DFT-r2SCAN predicts that Cu2Cd3Sn3O8 (space group C2, monoclinic) has an E_form of -1.1 eV atom⁻¹.
PBEsol+D3(BJ) gives CsBa2PBr2 (space group P-6m2, hexagonal) an E_form of -1.7 eV atom⁻¹.
DFT (LDA) gives 14H-SiC an E_form of -0.3 eV atom⁻¹. As measured, SiC (cubic, beta, F-43m) has a formation enthalpy of -65.3 kJ/mol (298.15 K).
PET-OMat-S (machine-learned potential) predicts that AgAuB4C4 (space group P2/m) has an E_form of 0.3 eV atom⁻¹.
PW91 predicts that BiVSe4 (space group Cmmm, orthorhombic) (remark: doubtful: it includes the strain energy of another functional's geometry) has an E_form of -0.2 eV atom⁻¹.
PBE+U gives Sr2NdMn2O7 (space group I4/mmm) an E_form of -2.8 eV atom⁻¹.
DFT-PBE predicts that La2ScFeO6 (space group R-3, rhombohedral) (remark: doubtful: it includes the strain energy of another functional's geometry) has an E_form of -2.9 eV atom⁻¹.
DFT-PBE gives CO2 (space group C2/c, monoclinic) an E_form of -0.8 eV atom⁻¹.